| Compound | Symmetry | Theory | Result |
|---|---|---|---|
| Nb1 Ni4 Rh1 | F$\bar{4}$3m, no. 216 | r²SCAN | on-site magnetic moment m_Nb -0.12 μ_B; on-site magnetic moment m_Ni 0.43 μ_B; on-site magnetic moment m_Rh 0.46 μ_B |
| Nb1 Ru6 V5 | Cmmm, no. 65 | r²SCAN | on-site magnetic moment m_Nb 0.15 μ_B |
| Am6 O12 Pu1 | R$\bar{3}$, no. 148 | r²SCAN | on-site magnetic moment m_Pu 3.21 μ_B; on-site magnetic moment m_Am 5.20 μ_B |
| Cl5 In1 Pu1 | C2/c, no. 15 | r²SCAN+rVV10 | on-site magnetic moment m_Pu 3.89 μ_B |